| Crystal | Space group | System | Theory | Remark | Result |
|---|---|---|---|---|---|
| 1.0×10²¹ cm⁻³ N-doped SiC (polytype 4H, P63mc, Si-site dopant fraction 2.08%) | - | r2SCAN cell dimensions of the dopant-free crystal, periodic neutral dopants, h site 4-fold coordinated by C, local point group 3m, spin-orbit effects excluded | r²SCAN | not checked against measurements; another form is close in energy, and other methods may prefer it | rms electron–impurity matrix element times supercell volume at momentum transfer 1.18 Å⁻¹, 0.00 eV from the band edge 35 eV Å³ |
| monoclinic HfO2 | P21/c | Ir on Hf's site, net spin 1 μB at charge 0 and 0 μB at charge -1 | r²SCAN | this method missed its lab check | (0/-1) defect level above the top of the valence band 2.01 eV; (0/-1) defect level below the bottom of the conduction band 2.57 eV |
| V_O defect in the interface region of a-HfO2 on a-In3GaZn2O8 | - | 0.0 Å into the amorphous HfO2 from interface 2, total charge +1, reaction: H in the O vacancy → the vacancy + H on a nearby anion | HSE | one path at one site in one model; the reactants have a lower arrangement; the products have a lower arrangement; not checked against measurements | energy change of the reaction (products minus reactants) 1.13 eV |
| AlB2-type NbB2 | - | r2SCAN-relaxed structure | LAK | - | (ρ₀λ)_a, constant mean free path 6.03 ×10⁻¹⁶ Ω m²; ρλ along the c axis at constant λ 5.85 ×10⁻¹⁶ Ω m²; ρ·λ (constant-MFP model, with ρ taken as 3/Tr σ) 5.97 ×10⁻¹⁶ Ω m² |
| gas-phase reaction Al(N(CH3)2)3 → Al(CH3NCH2)(N(CH3)2)2 + H | - | - | a collision-limit estimate on r2SCAN-D4//PBE0-D3(BJ) with Lindemann falloff | not checked against measurements | log10 of the upper-bound first-order rate constant (s⁻¹) at 300 °C under 100 Pa of N2 -14.6 |
| tetragonal GeO2 | - | O vacancy defect (VO), charge +1, spin 1/2, about C2v symmetry, nucleus: Ge with 6 O at 1.87 to 1.91 Å, 3.42 Å from the atom with the most spin, mean of 4 alike | r2SCAN on HSE06 geometries | this charge is never the stable one; the isotropic part lacks core polarization | ⁷³Ge Fermi contact hyperfine interaction -12.0 MHz; ⁷³Ge axial hyperfine parameter b (defined by A∥ = a + 2b) -0.27 MHz |
| ZnGaInO4 | #10 | Hg replacing Ga (HgGa), ordered cations, ground-state configuration in each charge state | r²SCAN | one charge would lose its carrier to a band; not checked against measurements | (+1/0) defect level above the top of the valence band -0.13 eV; pressure dependence of the (+1/0) level above EV, d(ET − EV)/dP -2 meV/GPa; shift per unit pressure of the (+1/0) trap depth measured from the conduction band edge, EC − ET 22 meV/GPa |
| GaAs | F-43m | Fe on Ga's site at the Ga core of the 30° Shockley partial, Burgers vector 1/6⟨112⟩, line along ⟨110⟩, glide plane (111), core structure: glide set, with its core atoms paired along the line, one defect per 16.0 Å of line | HSE06 on r2SCAN geometries | the same calculation in r2SCAN missed its lab check in Si; includes the potential of a charged line, which depends on the cell | segregation energy to the dislocation with EF at VBM + 0.42 eV, sign chosen so that positive means attraction 0.70 eV; segregation energy to the dislocation with EF at VBM + 1.27 eV, sign chosen so that positive means attraction 0.15 eV |
| adsorbed methanol on the bare (111) surface of palladium | - | non-dissociative adsorption, θ = 0.95 nm⁻² | r2SCAN+rVV10 | - | sum of the net atomic Bader charges over the adsorbate 0.05 e; change in surface work function due to the adsorbate -0.68 eV |
| (110)-oriented NiAl with a clean surface | - | etch step XeF2(g) → F (on 1 Al) + XeF (on 1 Ni) (XeF2 breaking its Xe-F bond), simulation cell with a 0.92 nm² cross-section parallel to the surface | RPBE//r2SCAN+rVV10 | not checked against measurements | energy of reaction, separated reactants to product -1.96 eV |
| amorphous SiOCN (hydrogen content 11 at.%, cell composition Si40O40N18C10H14) | - | one He atom, most stable site in a single supercell, center 2.85 Å from the nearest unperturbed host atom, shortest guest–host distance d(He–H) = 2.84 Å | PBE0-D3(BJ) on r2SCAN+rVV10 geometries | not checked against measurements; the glass is a bond-switching model | solution energy (relative to the free gas, negative if bound) -0.05 eV |
| HCO on (111)-oriented iridium with a preadsorbed MeCp density of 1.9 × 10¹⁴ cm⁻² | - | 1.61 nm² of surface per periodic cell | optB88-vdW//rev-vdW-DF2 | the same calculation in rev-vdW-DF2 missed its lab check on clean surfaces | E_f [CH4(g)/H2O(g)/H2(g) reference] 1.15 eV |
| Si(100)-(2×1) surface with one NH2 and one H per dimer (all NH2 on the same side of the dimer row) | - | etch step (*Si)2(*SiH)Si(NH2) + HF(g) + H2O(g) → (*Si)2(*SiH)SiF + H2O(g) + NH3(g) (HF replacing NH2, with H2O as the proton's relay), computational cell spanning 1.18 nm² in the surface plane | HSE06-D3(BJ)//r2SCAN+rVV10 with a ωB97M-V cluster correction | r2SCAN+rVV10 missed its lab check on barriers | activation energy from the adsorbed state 0.68 eV; TS energy relative to isolated reactants -0.60 eV; activation energy of the reverse reaction starting from the adsorbed products 0.93 eV; overall energy barrier (largest increase from any state to a subsequent one, including desorption) 0.71 eV |
| gaseous TiHF3 | - | name: trifluorohydridotitanium | ωB97M-V without VV10//ωB97X-D3(BJ) | not checked against measurements | α_iso (static, electronic) 5.30 Å^3 |
| amorphous In-Ga-Zn oxide (In:Ga:Zn = 2:2:1) | - | Zn atom (bonded to 4 O; 2.47 Å from the defect) at interstitial H (charge -1; as a hydroxyl; nearest metals Zn at 2.5 Å, In at 2.7 Å, In at 2.8 Å, Ga at 2.9 Å and Zn at 2.9 Å) | r²SCAN | such values missed their lab check; a learned potential made the glass; it may ionize in a larger cell; metals trap two of the electrons, and in HSE06 such forms are almost never as stable as charge +1; includes a lasting rearrangement of the glass | C_Q(⁶⁷Zn) -20.2 MHz; quadrupolar asymmetry parameter ηQ 0.67 |
| cyclo[CH(SiI2)CHCHCHCH]* → cyclo[CH(SiI)CHCHCHCH]* + I* on the Si-terminated (111) surface of CoSi2 | - | - | harmonic transition-state theory on r2SCAN+rVV10//rev-vdW-DF2 | the same calculation in rev-vdW-DF2 missed its lab check on barriers; the saddle has no imaginary mode on a rigid slab | log10 k_fwd (s⁻¹) at 200 °C 12.0; log10 k_fwd (s⁻¹) at 300 °C 12.2; log10 k_fwd (s⁻¹) at 400 °C 12.3; lg(k_rev/s⁻¹) at 300 °C, site-normalised, unit coverages 8.3 |
| neutral Mo atom interacting with a neutral Tc atom in vacuum | - | classical trajectories on the repulsive branch of the lowest potential curve found, at the stated c.m. energy | scalar-relativistic PBE0 | not checked against measurements | diffusion cross section at 100 eV 4.33 Å²; diffusion cross section at 300 eV 2.95 Å²; diffusion cross section at 1000 eV 1.75 Å²; diffusion cross section at 3000 eV 0.929 Å² |
| porous organosilicate glass (SiCOH) with two methyl groups to three Si (modelled as Si27C18O45H54) | - | reaction Si-CH3 + HCl → Si-Cl + CH4 of one molecule with one Si-CH3 bond, lowest found in a search over such bonds | r2SCAN on r2SCAN+rVV10 geometries | the same calculation in r2SCAN+rVV10 missed its lab check on reaction energies; the glass is a bond-switching model | E(reacted glass) + E(gas-phase by-product) − E(pristine glass) − E(gas-phase reactant) -1.12 eV |
| Si–N scission reaction between F⁻ and a water-solvated silicon nitride cluster (Si(OH)3-NHSiH3) | - | 3 added explicit waters, c(etchant) = 1 mol/L, along the associative path | PBE0-D3(BJ)/SMD//B3LYP-D4 | this method missed its lab check; in ωB97M-V/SMD it lies below a neighboring minimum, so is no barrier from that side | TS3 free energy referenced to the free reactants (H transfer, 25 °C) 57.9 kJ/mol |
| the reaction SiF* → F* + Si* on Si-terminated C49-TiSi2(021) (axes a < c < b) | - | - | optB88-vdW//rev-vdW-DF2 | the same calculation in rev-vdW-DF2 missed its lab check; the surface itself rearranges | barrier height from the adsorbed reactant to the transition state 0.97 eV |
| amorphous In-Zn-O with In:Zn = 1:3 | - | O atom (bonded to 1 In and 3 Zn; 2.63 Å from the defect) at an O vacancy holding two H (charge 0; as two H on metals; the missing O was bonded to 3 In and 1 Zn; nearest metals In at 2.1 Å, Zn at 2.1 Å, In at 2.2 Å, In at 2.6 Å and Zn at 2.9 Å) | r²SCAN | not checked against measurements; a learned potential made the glass; with the core hole its sign may differ | initial-state contribution to the O 1s binding energy shift from the average over O atoms in the defect-free film 0.03 eV; O 1s binding energy shift without final-state effects, relative to the same atom in the absence of the defect 0.05 eV |
| F-terminated amorphous Al2O3 (7.2 F nm⁻²) | - | F atom (bonded to 3 Al of the surface) of reacted HF (split into F (on Al) and H (on O)), coverage = 0.90/nm2 | r2SCAN ΔSCF on r2SCAN+rVV10 geometries | its lab check passed, but had no case like this; one small patch, and a learned potential made the glass; the surface is metastable, as it has a lower form; other products may be lower | F 1s binding energy (referenced to the vacuum level of the adsorbate-free surface, calibrated to one measured line) 693.29 eV |
| one added water molecule (whole or as two hydroxyls) in amorphous In-Zn oxide (In:Zn = 5:1) | - | at a site beside a void where it rests at charge 0 as two hydroxyls, with O bonded to In at 2.17 Å, In at 2.30 Å, In at 2.34 Å, and O bonded to In at 2.17 Å, In at 2.32 Å, In at 2.58 Å | DD-PBE0 | a learned potential made the glass; not checked against measurements, and a related check on crystals missed; one site in one model | energy change on splitting the molecule into two hydroxyl groups -0.30 eV |
| amorphous Ga-Zn-O with Ga:Zn = 1:2 | - | O atom (neighbours Zn at 1.89 Å (which has 3 O), Zn at 2.01 Å (4 O), Zn at 2.07 Å (4 O), Ga at 2.08 Å (4 O); 2.62 Å from the defect) at an O vacancy (charge +1; the missing O was bonded to 1 Ga and 3 Zn; nearest metals Ga at 1.9 Å, Zn at 2.2 Å, Zn at 2.3 Å, Zn at 2.5 Å and Zn at 3.5 Å) | HSE06 on r2SCAN geometries | a learned potential made the glass; it may ionize in a larger cell; this form is never the stable one in HSE06 | s-channel spin population in the atom's projector augmented-wave sphere 0.013 electrons; p contribution to the atom's net spin in its projector augmented-wave (PAW) sphere 0.043 electrons |
| zinc-blende GaP | F-43m | interstitial H, charge -1, C3v symmetry, local vibrational mode: the 2nd highest of 2, a bend or wag of H across its bond to Ga, 2-fold degenerate | r²SCAN | - | change in harmonic wavenumber upon deuteration at the defect's H site -229.4 cm⁻¹; ratio of harmonic wavenumbers before and after replacing the H atom in the defect with deuterium 1.390 |
| P:HfO2, monoclinic P21/c, with P on 12.5% and compensating vacancies on 3.12% of the cation sites | - | cell and ions relaxed to zero stress, single Hf27P4O64 SQS cell | DFT-LDA | not checked against measurements | mean optical dielectric constant 4.64 |
| zinc-blende AlSb | - | B interstitial (B_i) | G0W0@r2SCAN + r2SCAN+rVV10 relaxation energies | a lower state may be missing; the guest may have taken a host atom's site; spin-orbit coupling matters here, and is left out; a charge may not be stable; not converged with the cell's size; not checked against measurements | (+1/0) defect level above the top of the valence band 0.94 eV |
| the gas-phase dissociative ionization e⁻ + AlMe2(NH3) → AlMe(NH3) + CH3⁺ + 2 e⁻ | - | - | r2SCAN-D4//ωB97X-D3(BJ) | not checked against measurements | thermochemical threshold at 0 K 12.55 eV |
| cyclo[C(CHCH)CHCHCHCH]* + * → cyclo[C(CHC)CHCHCHCH]* + H* over Co(0001) | - | - | harmonic transition-state theory on RPBE//rev-vdW-DF2 | - | log10 k_fwd (s⁻¹) at 200 °C 8.2; log10 k_fwd (s⁻¹) at 300 °C 9.1; log10 k_fwd (s⁻¹) at 400 °C 9.7; lg(k_rev/s⁻¹) at 300 °C, site-normalised, unit coverages 8.7 |
| HfRh3 | Pm-3m | r2SCAN structure | PBEsol + Boltzmann transport with a constant mean free path | the same calculation in r2SCAN missed its lab check | ordinary low-field Hall coefficient RH at 295 K (negative for electrons) 1.36 ×10⁻¹⁰ m³/C |
| γ-TiAl | P4/mmm | - | GGA-PBEsol | not checked against measurements | electron-phonon interaction constant lambda 0.425; λtr along the a axis 0.405; transport EPC constant λtr (c axis) 0.703; logarithmic average phonon frequency ω_log 20.9 meV |
| gaseous IrF(CO)2 | - | name: dicarbonylfluoroiridium | ωB97M-V//ωB97X-D3(BJ) | - | cation energy change on optimisation from the neutral molecule's geometry -0.24 eV; change in anion energy upon geometry optimization from the neutral structure -0.48 eV |